one zirconium atom on an unsupported 1H-phase MoTe₂ monolayer with one tellurium vacancy on the upper side by RPBE on r2SCAN+rVV10 geometries (remark: the same calculation in r2SCAN+rVV10 missed its lab check) → E_bind at the most favourable binding site, free-atom reference, positive when bound 6.20 eV, ΔE_TS for atom permeation, referenced to the gas-phase atom -1.80 eV, energy of the most strongly bound site measured from the adatom state on the pristine sheet -4.42 eV, energy difference between the penetration transition state and an adatom on the pristine sheet, positive if the transition state is higher -0.03 eV
cubic CTa, diffusion of interstitial He, path: the lowest for long-range travel by RPBE (remark: not checked against measurements) → activation energy for migration 0.62 eV, activation volume for migration (positive when the barrier increases with pressure) 2.0 Å³, dE_m/dε for in-plane biaxial strain, (001) plane (ε > 0 in tension, min. over orientations) -260 meV/%, highest slope of migration energy vs. tensile biaxial strain in the (001) plane among hop orientations 35 meV/%, (∂E_m/∂ε)_min over orientations, uniaxial stress along [100], tension positive -110 meV/%, maximum strain derivative of the migration barrier over orientations, uniaxial stress along [100] (tensile strain positive) 140 meV/%
AlAs (space group F-43m), in biaxial tension in (111), equal strains in the plane, free along its normal by r²SCAN → small-strain biaxial modulus 173 GPa
a-GaZnO (Ga:Zn = 1:1), O atom (bonded to 2 Ga and 1 Zn; 3.35 Å from the defect) at an O vacancy (charge 0; the missing O was bonded to 3 Ga; nearest metals Ga at 1.5 Å, Ga at 1.9 Å, Ga at 2.1 Å, Zn at 3.2 Å and Zn at 3.6 Å) by HSE06 on r2SCAN geometries (remark: such values missed their lab check; a learned potential made the glass; includes a lasting rearrangement of the glass) → ¹⁷O quadrupole coupling constant (C_Q) 4.51 MHz
Mo_Al near the interface of monolayer MoS₂ capped with amorphous Al₂O₃, 5.0 Å into the amorphous Al2O3 from interface 1, at a site bonded to 4 O, Fermi level at the VBM of monolayer MoS2, against bcc Mo and fcc Al by HISS (remark: one site in one model; includes a wider rearrangement of the stack; not converged with the cell's size; a hybrid's energy for a metal is a doubtful reference; not checked against measurements) → E^f (q = +3) 1.28 eV, E^f (q = +1) 2.07 eV
beta-Ga2O3 (space group C2/m), Tc on Ga's site, charge +2, spin 1, on the Ga site with 6 O at a mean 2.00 Å, about C1 symmetry, nucleus: Ga with 6 O at 1.91 to 2.16 Å, 3.14 Å from the atom with the most spin by r2SCAN on HSE06 geometries (remark: the isotropic part lacks core polarization; in a test radical the isotropic part was over 25% off the all-electron value) → isotropic hf interaction constant a of ⁶⁹Ga 53.3 MHz, dipolar hyperfine coupling T(⁶⁹Ga) (A∥ = A_iso + 2T) 1.93 MHz
gas-phase dissociative ionization e⁻ + NbPhF4 → NbF4 + Ph⁺ + 2 e⁻ by B2GP-PLYP-D3(BJ)//ωB97X-D3(BJ) (remark: not checked against measurements) → thermodynamic threshold energy at 0 K 11.14 eV
reaction cyclo[CH(Si)CHCHCHCH]* → (Cp)* + Si* on Si/Ti-terminated Ti5Si3(0001) by RPBE//rev-vdW-DF2 (remark: not checked against measurements; the program warned about an electronic state) → reaction energy E_rxn, non-interacting separate adsorbates -1.15 eV